Q: What does r2SCAN+rVV10 give for PbSrSe2 (space group I41/amd)?
A: The crystallographic density Dx is 6.32 g/cm^3 and the cohesive energy is 4.14 eV atom⁻¹.

Task: estimate the r2SCAN+rVV10 result for the (10-10) facet of La2RbTe3 (space group P63/mmc).
Answer: surface formation energy 0.58 J m-2

Task: estimate the r2SCAN+rVV10 result for GdSb17As6TeS35 (space group P1).
Answer: V/N 24.6 Å³ per atom

Task: estimate the r²SCAN result for the (001) surface of La2Be2O5 (space group C2/c).
Answer: surface formation energy 1.32 J m-2